First-principles data

Within r²SCAN, monoclinic Cu₂PbO₂ in #15 is found to have a mean Cu-site bond distance (CN = 2) of 1.851 angstrom.
Within GGA-PBE, monoclinic CuCrO₂ in #12 is found to have a mean Cu-site bond distance (CN = 2) of 1.864 angstrom.
CuFeS2O8 in C2/m was studied in GGA-PBEsol, where its mean Cu-site bond distance (CN = 2) equals 1.930 angstrom.